DFT results

1. SiH3SiH2 on Co/Si-terminated CoSi(100) with preadsorbed Cp (1.9 nm⁻²), lateral cell area: 1.56 nm²: optB88-vdW//rev-vdW-DF2 (remark: the same calculation in rev-vdW-DF2 missed its lab check on clean surfaces; the clean surface's cell may differ in width) weakening of adsorption relative to the clean surface (positive if weaker) -0.03 eV
2. Mg-substituted BAs (F-43m, 1.56% Mg occupancy on the B site, 5.7×10²⁰ cm⁻³), neutral dopants on a regular lattice, r2SCAN cell of the dopant-free crystal, SOC off: r²SCAN (remark: not checked against measurements; the mass is rough, as the band is strongly mixed) zone-folding-corrected Fermi velocity ratio v_F(doped)/v_F(undoped band) 0.80
3. single Cl atom inserted into amorphous W2N, before zero-point correction, for one supercell, atom in its lowest-energy position 2.37 Å, 2.46 Å, 2.60 Å and 2.69 Å from four nearby W atoms: r²SCAN (remark: not checked against measurements; a most stable site has a host atom moved to another place, and a lower one may have been missed; a learned potential made the glass) solution energy per atom at the most stable site relative to Cl2 gas 0.47 eV
4. Sc adatom on free-standing 1L 1H-WS2 with one top-face S atom exchanged for O: r²SCAN+rVV10 (remark: this method missed its lab check) E_ads at the most favorable site, referenced to the isolated atom, positive for binding 3.09 eV, transition-state energy relative to the isolated atom, for passage through the sheet 1.23 eV, relative energy of the deepest site (zero: Sc atom in its bulk) 1.10 eV, energy at the through-sheet saddle point with respect to bulk scandium 5.43 eV, energy of the most strongly bound site measured from the adatom state on the pristine sheet -1.22 eV, energy relative to an adatom on the pristine sheet at the transition state for passing through 3.10 eV